DFT results

Calculations on Ga2PAs (P-4m2, tetragonal) with PBEsol+D3 (remark: doubtful: it includes the strain energy of another functional's geometry) yield a ΔE_f of -0.36 eV atom⁻¹.
Calculations on a sheet of rhombohedral Bi2Se3 (R-3m) (3 layers) with DFT-LDA yield an effective mass of electrons of 0.09 m₀.
With GGA-PBEsol, we obtain for a (1 0 1)-oriented AgO surface (P4_2/mmc, tetragonal) (film thickness 11.1 Å) an electron work function of 5.53 eV.
Calculations on ScGaO3 (R-3) with r2SCAN+rVV10 yield a cell volume per atom of 10.6 Å³/atom.